{"formula": "α-Sr2VO4", "sg": "I4/mmm", "case": "(001) surface, slab: large", "xc": "r2SCAN", "adsorption energy of H by r2SCAN [eV]": -0.39}
{"formula": "ZrNb7Ga24", "sg": "P4/mmm", "xc": "r2SCAN", "net magnetic moment [μB per atom]": 0.0}